First-principles data

Crystal & Symmetry & Case & Method & Remark & Result & experiment \\
\hline
ZrSiC2 & P3m1 & - & DFT-LDA & doubtful: it includes the strain energy of another functional's geometry & formation energy from the elements -0.02 eV per atom & - \\
LaY & P$\bar{6}$m2 & - & vdW-DF-C09 & doubtful: it includes the strain energy of another functional's geometry & formation energy from the elements 0.05 eV per atom & - \\
boron monophosphide & - & (110) slab, ca. 11 Å thick, outermost phosphorus exchanged for antimony & DFT-LDA & - & work function φ 4.29 eV & - \\
MgHgZnS$_3$(11$\bar{2}$0) & P3m1 & film thickness 6.0 Å & DFT (PBE) & - & surface energy σ 0.46 J/m^2 & - \\
HfZr$_4$N$_5$ & R$\bar{3}$m & neutral Hf$_\text{Zr}$ (site 1 of 2), 30-site supercell & rev-vdW-DF2 & - & density of states N(E) averaged over approximately E$_F$ ± 0.4 eV 0.320 states/eV per atom & - \\
Sn$_4$SeS$_3$Te$_4$ & - & two-dimensional structure & PBE+D3(BJ) & - & formation energy from the elements -0.12 eV per atom & - \\
CoNiSi$_2$(010) & Pmn2$_1$ & film thickness 15.6 Å & DFT (PBE) & - & surface energy σ 2.56 J/m^2 & - \\
Ir$_4$ZnAlB$_4$ & C2/m & - & DFT (PBEsol) & - & lattice parameter a 12.60 angstrom; b lattice parameter 2.907 angstrom; lattice parameter c 6.246 angstrom; ρ$_{calc}$ 13.55 g/cm³; mean nearest-neighbor separation 2.234 angstrom; lattice parameter β (conventional cell) 104.4 deg & - \\
WMoTe$_4$ & Cm & - & PBE0@PBE & - & calculated minimum direct band gap 2.034 eV & - \\
rutile stannic oxide(001) & - & film thickness 9.7 Å & optB86b-vdW & - & calculated minimum direct band gap 0.452 eV & bulk SnO2 (P42/mnm): band gap = 3.64 eV \\
Li$_4$AgCl$_5$(100) & I4/mmm & film thickness 7.5 Å & DFT (PBE) & - & mean nearest-neighbor separation 2.343 angstrom; film thickness (nucleus to nucleus) 8.296 angstrom; shortest interatomic contact 2.246 angstrom & - \\
AlB2N3 & Imm2 & (100) surface, 8.2 Å film & DFT (PBE) & - & mean nearest-neighbor separation 1.586 angstrom; film thickness (nucleus to nucleus) 6.945 angstrom; shortest interatomic contact 1.465 angstrom & - \\